TiNbGe (titanium niobium germanide) (P-62m) | DFT-PBEsol (remark: without LO-TO splitting) | highest phonon wavenumber at q = 0 (without LO–TO splitting) 346 cm^-1
Cs2CdAsH (P21/m) | DFT-PBEsol (remark: without LO-TO splitting) | highest phonon wavenumber at q = 0 (without LO–TO splitting) 1204 cm^-1